Relaxed structures from a DFT study of MoO2Br2 adsorbed on Mo(110) precovered with 3.6 C2H5 per nm²

They can include metastable forms and reference structures, such as a clean host or a free molecule. Learned potentials proposed many of the starting structures, and made any amorphous part.

A slab (Br2C8H20Mo65O2), relaxed in rev-vdW-DF2 with the first 32 atoms held:
97
Lattice="10.9074 0 0 -3.6358 10.2836 0 0 0 25" pbc="T T F"
Mo 0 0 6
Mo 2.727 0 6
Mo 5.454 0 6
Mo 8.181 0 6
Mo -0.909 2.571 6
Mo 1.818 2.571 6
Mo 4.545 2.571 6
Mo 7.272 2.571 6
Mo -1.818 5.142 6
Mo 0.909 5.142 6
Mo 3.636 5.142 6
Mo 6.363 5.142 6
Mo -2.727 7.713 6
Mo 0 7.713 6
Mo 2.727 7.713 6
Mo 5.454 7.713 6
Mo 0.909 1.285 8.226
Mo 3.636 1.285 8.226
Mo 6.363 1.285 8.226
Mo 9.089 1.285 8.226
Mo 0 3.856 8.226
Mo 2.727 3.856 8.226
Mo 5.454 3.856 8.226
Mo 8.181 3.856 8.226
Mo -0.909 6.427 8.226
Mo 1.818 6.427 8.226
Mo 4.545 6.427 8.226
Mo 7.272 6.427 8.226
Mo -1.818 8.998 8.226
Mo 0.909 8.998 8.226
Mo 3.636 8.998 8.226
Mo 6.363 8.998 8.226
Mo 8.201 0.007 10.433
Mo 6.395 5.151 10.442
Mo 2.728 7.692 10.445
Mo 5.46 7.722 10.445
Mo 1.777 10.24 10.402
Mo -0.003 0.02 10.479
Mo 4.555 2.546 10.461
Mo 1.832 2.563 10.504
Mo 7.281 2.6 10.469
Mo 9.986 2.592 10.487
Mo -1.8 5.141 10.48
Mo 0.901 5.139 10.478
Mo 3.627 5.126 10.472
Mo -2.719 7.716 10.483
Mo -0.013 7.702 10.477
Mo -0.926 10.273 10.456
Mo 6.361 1.153 12.539
Mo 0.831 1.277 12.592
Mo 2.731 3.893 12.616
Mo -0.964 6.409 12.627
Mo 4.608 6.472 12.595
Mo 7.256 6.483 12.623
Mo 3.592 8.94 12.605
Mo 0.885 8.984 12.569
Mo 6.28 8.988 12.622
Mo 3.705 1.275 12.727
Mo 0.002 3.865 12.713
Mo 5.443 3.941 12.657
Mo 8.142 3.875 12.715
Mo 1.885 6.436 12.687
Mo -1.761 9.046 12.71
Mo 9.085 1.199 12.751
O 4.066 2.987 14.003
O 6.74 3.988 14.289
C 1.963 0.424 14.408
C 6.094 7.306 14.416
C 2.103 8.199 14.365
C -1.047 4.763 14.5
Mo 6.018 2.188 14.625
H 0.799 3.443 14.552
H 5.006 6.966 14.576
H 5.995 8.435 14.597
H 3.053 8.771 14.636
H 2.905 0.938 14.74
H 1.135 1.125 14.728
H -0.982 5.873 14.726
H 2.199 5.933 14.67
H -1.622 8.434 14.662
H 1.313 8.911 14.735
H 8.868 4.458 14.881
C 0.036 3.993 15.236
C 2.041 6.933 15.216
C -1.792 9.426 15.227
Br 8.438 1.362 15.377
H 7.909 6.952 15.614
H 6.686 5.671 15.73
C 6.828 6.757 15.658
H 1.077 6.853 15.738
H -2.785 9.329 15.685
H -0.39 3.181 15.84
H 0.691 4.624 15.849
H 2.857 6.897 15.957
H -1.01 9.38 16.001
Br 4.974 0.864 16.5
H 6.443 7.222 16.583
